Sn-site Y in cassiterite (stannic oxide) (lowest-energy configuration for each charge state) was studied in HSEsol (remark: not checked against measurements), where its ε(1+/0) − Ev equals 0.23 eV, its rate of change with pressure of ET − EV for the (+1/0) level equals -2 meV/GPa and its pressure coefficient of EC − ε(+1/0) equals 55 meV/GPa.